DFT results

According to HSE06 hybrid DFT, a Si vacancy near the SiO<sub>2</sub>/Si(111) interface (d = 0.7 Å into Si from interface 2, site coordinated by 1 O and 3 Si atoms) (remark: one site in one model; not converged with the cell's size; this method missed its lab check) has a transition level above valence band of Si (0/-1) of 0.88 eV, a transition level below conduction band of Si (0/-1) of 0.24 eV, a transition level above valence band of amorphous SiO2 (0/-1) of 4.53 eV and a transition level below conduction band of amorphous SiO2 (0/-1) of 2.94 eV.